DFT results

Crystal	Case	Method	Remark	Result
hydroxylated α-cristobalite SiO2(101) with 4.9 single silanols per nm²	reaction O-Fe(C5H5)* + H2 → O-FeH* + CpH (co-reactant's ligand exchange; following O-H* + FeCp2 → O-Fe(C5H5)* + CpH; the grafted Fe is bonded to one O and one OH of the surface), 1.63 nm² supercell	transition-state theory on ωB97M-V//r2SCAN+rVV10	r2SCAN+rVV10 missed its lab check on barriers	lg(r/s⁻¹) per free surface site, gas → TS, 1 Torr, 100 °C -14.8; lg(r/s⁻¹) per free surface site, gas → TS, 1 Torr, 200 °C -10.9; lg(r/s⁻¹) per free surface site, gas → TS, 1 Torr, 300 °C -8.3; lg(r/s⁻¹) per free surface site, gas → TS, 1 Torr, 400 °C -6.6
Ge(111), with one H on each top Ge atom	etch step (*Ge)SiH(OH)2 + HF(g) → *GeH + SiHF(OH)2(g) (HF breaking the last Si-Ge back bond), 1.25 nm² cell	transition-state theory on RPBE//r2SCAN+rVV10	r2SCAN+rVV10 missed its lab check on barriers	common logarithm of the rate in s⁻¹ per empty site for crossing the barrier from the gas at 1 Torr and 25 °C -16.2; common logarithm of the rate in s⁻¹ per empty site for crossing the barrier from the gas at 1 Torr and 250 °C -8.1; common logarithm of the rate in s⁻¹ per empty site for crossing the barrier from the gas at 1 Torr and 600 °C -3.8; decadic logarithm of the barrier-crossing rate constant in s⁻¹ from the adsorbed state at 25 °C -8.6